{"formula": "NaS2Tb", "sg": "R-3m", "xc": "r²SCAN", "C11 [GPa]": 115, "C12 [GPa]": 29.3, "C13 [GPa]": 24.3, "C33 [GPa]": 70.3, "C44 [GPa]": 27.2, "C14 [GPa]": 4.3}
{"formula": "Ga4Rh2Ru", "sg": "I4/mmm", "xc": "r²SCAN", "C11 [GPa]": 273, "C12 [GPa]": 129, "C13 [GPa]": 148, "C33 [GPa]": 228, "C44 [GPa]": 96.9, "C66 [GPa]": 88.7}
{"formula": "BaMn3Ti18O38", "sg": "P-1", "xc": "r²SCAN+U", "C11 [GPa]": 275, "C12 [GPa]": 120, "C13 [GPa]": 129, "C22 [GPa]": 296, "C23 [GPa]": 129, "C33 [GPa]": 293}
{"formula": "Sr2AuRhO6", "sg": "C2/m", "xc": "r²SCAN", "C44 [GPa]": 77.0, "C55 [GPa]": 22.3, "C66 [GPa]": 7.2, "C15 [GPa]": -3.4, "C25 [GPa]": 4.0, "C35 [GPa]": 26.3}
{"formula": "Hf6CN5", "sg": "C2/m", "xc": "r²SCAN", "C46 [GPa]": 38.7}
{"formula": "AlCrV3", "sg": "C2/m", "xc": "r²SCAN", "C11 [GPa]": 192, "C12 [GPa]": 80.0, "C13 [GPa]": 102, "C22 [GPa]": 220, "C23 [GPa]": 76.9, "C33 [GPa]": 226}
{"formula": "O6RhSrTe", "sg": "P312", "xc": "r²SCAN", "C11 [GPa]": 224, "C12 [GPa]": 113, "C13 [GPa]": 59.5, "C33 [GPa]": 112, "C44 [GPa]": 42.1, "C15 [GPa]": -15.1}
{"formula": "Ag4HfTe4", "sg": "I-42m", "xc": "r²SCAN+rVV10", "C11 [GPa]": 58.6, "C12 [GPa]": 32.4, "C13 [GPa]": 36.7, "C33 [GPa]": 61.4, "C44 [GPa]": 12.6, "C66 [GPa]": 20.1}